AlAsO₄ in I4₁md | HSE06 (remark: doubtful: it includes the strain energy of another functional's geometry) | total energy with respect to the I4̄ structure: 52.74 meV/atom
AlPS₄ in P222 | MS-PBEl (remark: doubtful: it includes the strain energy of another functional's geometry) | total energy with respect to the I4̄ structure: -34.07 meV/atom